Computed values

PBE predicts that IrCu5Al6 (Pmmm, No. 47) has a N(E) within ~0.4 eV of EF of 0.231 states/eV per atom.
LDA gives Al4P3As (Amm2, No. 38) an average volume per atom of 20.7 Å³/atom.
vdW-DF-C09 gives Ba2TlReO6 (Fm-3m, No. 225) a conduction-band effective mass of 1.29 m_e.
PBE gives CaCdZn (Ima2, No. 46) ((001) in-plane biaxial strain of -1.5%) an average volume per atom of 23.7 Å³/atom.